GGA-PBE predicts that Sr3Sc2S6 (I4/mmm, no. 139) has a calculated electronic band gap of 1.17 eV.
HSE06@PBE predicts that a (110)-oriented surface of zinc blende AlSb (film thickness 6.6 Å) has a calculated electronic band gap of 0.64 eV. In experiments on bulk AlSb (sphalerite, F-43m), the band gap is 1.6 eV (298 K).
GGA-PBEsol predicts that a neutral Bi antisite on the Te site (next to 3 Ge) in a sheet of GeBi2Te4 (in-plane strain εxx = εyy = +1%, 28 atoms per cell) (remark: doubtful) has a total spin magnetic moment of the cell of 0.323 Bohr magnetons and a maximum local spin moment of 0.030 Bohr magnetons.
DFT-LDA gives the (110) surface of RuCoAl2 (Fm-3m) (8.2 Å film) (remark: doubtful: it includes the strain energy of another functional's geometry) a surface energy of 2.69 J m⁻².
r2SCAN+rVV10 gives a neutral vacant Ti site in Pb2HfTiO6 (P4mm, no. 99) (supercell size: 40 atoms) a total spin magnetic moment of the cell of 2 Bohr magnetons and a maximum local spin moment of 0.586 Bohr magnetons.
DFT-LDA predicts that an isolated sheet of SnPtS4 (P2/m, no. 10) (layer count 1) has an ionization potential (IP) of 6.25 eV.
revPBE predicts that the neutral F self-interstitial in cubic AlF3 (in the fluorine-rich limit, using a cell of 32 atoms) (remark: doubtful: it includes the strain energy of another functional's geometry) has an E_f of 1.71 eV.
GGA-PBE gives a neutral Zr antisite on the Si site (site 1 of 2) in HfZrSi2O8 (I-4m2, no. 119) (supercell size: 36 atoms) a mean outward relaxation of the nearest neighbours around the defect of 0.243 Å and a largest atomic shift in the host crystal of 0.267 Å.
rev-vdW-DF2 gives a neutral Mo antisite on the Se site (next to 1 Mo and 2 W) in W3MoS5Se3 (Pm, no. 6) (supercell size: 24 atoms) a mean outward relaxation of the nearest neighbours around the defect of -0.077 Å and a largest atomic shift in the host crystal of 0.104 Å.
vdW-DF-cx predicts that a Bi-for-S substitution (site 1 of 4) in NbMoS4 (Cm, no. 8) (substituted fraction x = 1/24) has a density of electronic states g(E) within roughly 0.4 eV on either side of the Fermi level of 0.412 states/eV per atom.
r²SCAN gives ordered Mg0.5Zn0.5Ag3 (P4/mmm, no. 123) a unit cell dimension a of 4.114 Å and a c-axis lattice parameter of 8.011 Å.
GGA-PBE predicts that a (010)-oriented surface of HfFeSi (Pnma, no. 62) (film thickness 5.9 Å) (remark: doubtful) has a calculated electronic band gap of 0.00 eV.
GGA-PBEsol gives the (001) surface of rock-salt NaF (Fm-3m) (9.3 Å film) an electron affinity χ of 1.06 eV.
r²SCAN gives a Pb-for-Bi substitution (site 2 of 2) in Bi2FeAlO6 (R3, no. 146) (substituted fraction x = 1/8) (remark: not the ground state) a total spin magnetic moment of the cell of 19 Bohr magnetons and a maximum local spin moment of 4.095 Bohr magnetons.
HSE06@PBE predicts that WO3 (P-421m, no. 113) has a calculated width of the largest electronic gap close to EF of 2.775 eV and a calculated electronic gap between occupied and empty levels of 2.775 eV. Experiment gives WO3 (P21/c) a band gap of 2.7 eV (n-type).
rev-vdW-DF2 predicts that an isolated sheet of GeCrTe3 (R-3, no. 148) (layer count 1) has a maximum local spin moment of 3.010 Bohr magnetons.